substitutional P on the Si site at the C49-TiSi<sub>2</sub>(131)/Si(111) interface, 2D concentration of 0.65×10¹⁴ atoms per cm² by r2SCAN meta-GGA (remark: an idealized interface; this method failed its lab check) → change in electron barrier height upon doping -0.07 eV
Ge/Si0.21875Ge0.6875Sn0.09375 on Ge(110) by HSE06 + spin-orbit coupling → conduction band offset E<sub>c</sub>(Si<sub>0.21875</sub>Ge<sub>0.6875</sub>Sn<sub>0.09375</sub>) − E<sub>c</sub>(Ge) 0.007 eV, valence band offset E<sub>v</sub>(Ge) − E<sub>v</sub>(Si<sub>0.21875</sub>Ge<sub>0.6875</sub>Sn<sub>0.09375</sub>) -0.009 eV, calculated bandgap of Ge 0.716 eV, calculated bandgap of Si<sub>0.21875</sub>Ge<sub>0.6875</sub>Sn<sub>0.09375</sub> 0.714 eV
cubic Ge(100) with a tetragonal MgSiAs<sub>2</sub>(001) overlayer, fit 2 by r²SCAN+rVV10 → work of separation W<sub>sep</sub> 1.51 J m-2, shortest interatomic distance across the interface 2.46 Å, dipole at the interface 0.05 eV
P4/nmm BiOCl(001) on P-6m2 WC(10-10) by r²SCAN+rVV10 (remark: an idealized interface; this method failed its lab check) → static (relaxed-ion) inverse interfacial capacitance 6.9 m²/F, EOT increase with ions allowed to relax 2.4 Å